Computed values

monoclinic Ga₂O₃, complex formed by beryllium incorporated on the gallium sublattice and zirconium incorporated on the gallium sublattice, defect charge 0, Ga sites with CN = 4 (host Ga–O 1.84–1.87 Å) and CN = 6 (host Ga–O 1.94–2.08 Å) | r²SCAN (remark: such values missed their lab check) | defect-induced change in the 1s binding energy of one oxygen atom 3.2 Å from the center of the defect (initial-state model, relative to the perfect crystal) 0.10 eV | defect-induced change in the 1s binding energy of one oxygen atom 3.8 Å from the center of the defect (initial-state model, relative to the perfect crystal) -0.03 eV
cubic Sc₂O₃ in Ia3̄, complex formed by the hydrogen interstitial and the hydrogen interstitial, net charge 0 e | r²SCAN (remark: such values missed their lab check) | defect-induced change in the 1s binding energy of one oxygen atom 3.7 Å from the center of the defect (initial-state model, relative to the perfect crystal) 0.04 eV
monoclinic ZrO2 in P21/c, Ga on Zr's site next to Y on Zr's site, charge -2 | r²SCAN (remark: such values missed their lab check) | defect-induced change in the 1s binding energy of one oxygen atom 0.8 Å from the center of the defect (initial-state model, relative to the perfect crystal) -0.80 eV | defect-induced change in the 1s binding energy of one oxygen atom 2.2 Å from the center of the defect (initial-state model, relative to the perfect crystal) -0.45 eV | defect-induced change in the 1s binding energy of one oxygen atom 2.4 Å from the center of the defect (initial-state model, relative to the perfect crystal) -0.39 eV | defect-induced change in the 1s binding energy of one oxygen atom 2.5 Å from the center of the defect (initial-state model, relative to the perfect crystal) -0.49 eV | defect-induced change in the 1s binding energy of one oxygen atom 3.0 Å from the center of the defect (initial-state model, relative to the perfect crystal) -0.38 eV | initial-state ΔE_B(O 1s), defective minus perfect crystal, for a single atom 3.1 Å from the defect centre (lower signed value of 2 site types there) -0.66 eV
alpha-Al₂O₃, complex formed by germanium incorporated on the aluminum sublattice and lanthanum incorporated on the aluminum sublattice, net charge -1 e | r²SCAN (remark: such values missed their lab check) | defect-induced change in the 1s binding energy of one oxygen atom 1.4 Å from the center of the defect (initial-state model, relative to the perfect crystal) -1.07 eV | defect-induced change in the 1s binding energy of one oxygen atom 1.9 Å from the center of the defect (initial-state model, relative to the perfect crystal) -0.82 eV | defect-induced change in the 1s binding energy of one oxygen atom 2.1 Å from the center of the defect (initial-state model, relative to the perfect crystal) -0.54 eV | defect-induced change in the 1s binding energy of one oxygen atom 2.5 Å from the center of the defect (initial-state model, relative to the perfect crystal) 0.03 eV | initial-state chemical shift of the O 1s binding energy with respect to the defect-free host, averaged over 2 atoms located 2.8 Å from the center of the defect -0.78 eV | defect-induced change in the 1s binding energy of one oxygen atom 2.9 Å from the center of the defect (initial-state model, relative to the perfect crystal) -0.77 eV
monoclinic HfO2 in P21/c, S on O's site next to interstitial Li, charge +1, on the O site with 3 Hf at 2.04 to 2.14 Å | r²SCAN (remark: such values missed their lab check) | initial-state O 1s core-level binding energy shift relative to the pristine crystal for an atom 3.1 Å from the defect center (higher value of 2 inequivalent site types at that distance) 0.39 eV | defect-induced change in the 1s binding energy of one oxygen atom 3.2 Å from the center of the defect (initial-state model, relative to the perfect crystal) 0.17 eV | initial-state ΔE_B(O 1s), defective minus perfect crystal, for a single atom 3.9 Å from the defect centre (lower signed value of 2 site types there) 0.08 eV | initial-state O 1s core-level binding energy shift relative to the pristine crystal for an atom 3.9 Å from the defect center (higher value of 2 inequivalent site types at that distance) 0.19 eV | defect-induced change in the 1s binding energy of one oxygen atom 4.0 Å from the center of the defect (initial-state model, relative to the perfect crystal) 0.55 eV
ZrSiO₄ in I4₁/amd, phosphorus incorporated on the silicon sublattice, net charge -1 e | r²SCAN (remark: such values missed their lab check) | O 1s BE(defective) − BE(pristine), initial state only, 2-atom mean for the lower-valued of 2 kinds of site at 1.5 Å from the defect centre 0.23 eV | initial-state O 1s core-level binding energy shift relative to the pristine crystal for an atom 1.5 Å from the defect center (higher value of 2 inequivalent site types at that distance) 0.38 eV | defect-induced change in the 1s binding energy of one oxygen atom 2.3 Å from the center of the defect (initial-state model, relative to the perfect crystal) -1.76 eV | defect-induced change in the 1s binding energy of one oxygen atom 3.0 Å from the center of the defect (initial-state model, relative to the perfect crystal) -0.34 eV | initial-state chemical shift of the O 1s binding energy with respect to the defect-free host, averaged over 2 atoms located 3.2 Å from the center of the defect -0.43 eV | defect-induced change in the 1s binding energy of one oxygen atom 3.4 Å from the center of the defect (initial-state model, relative to the perfect crystal) -0.17 eV
hafnon (HfSiO₄), complex formed by boron incorporated on the silicon sublattice and silicon on the hafnium site, net charge -1 e | r²SCAN (remark: such values missed their lab check) | initial-state chemical shift of the O 1s binding energy with respect to the defect-free host, averaged over 2 atoms located 4.3 Å from the center of the defect -1.19 eV | defect-induced change in the 1s binding energy of one oxygen atom 6.2 Å from the center of the defect (initial-state model, relative to the perfect crystal) -0.47 eV
HfZrO4 in Pc, Sc on Hf's site next to Si on Hf's site, polar orthorhombic phase, Hf and Zr in alternate (001) planes, charge -1 | r²SCAN (remark: such values missed their lab check) | defect-induced change in the 1s binding energy of one oxygen atom 3.1 Å from the center of the defect (initial-state model, relative to the perfect crystal) -0.23 eV | defect-induced change in the 1s binding energy of one oxygen atom 3.2 Å from the center of the defect (initial-state model, relative to the perfect crystal) -0.71 eV | initial-state ΔE_B(O 1s), defective minus perfect crystal, for a single atom 3.5 Å from the defect centre (lower signed value of 2 site types there) -0.30 eV | initial-state O 1s core-level binding energy shift relative to the pristine crystal for an atom 3.5 Å from the defect center (higher value of 2 inequivalent site types at that distance) 0.37 eV | initial-state ΔE_B(O 1s), defective minus perfect crystal, for a single atom 3.7 Å from the defect centre (lower signed value of 2 site types there) -0.78 eV | initial-state O 1s core-level binding energy shift relative to the pristine crystal for an atom 3.7 Å from the defect center (higher value of 2 inequivalent site types at that distance) -0.24 eV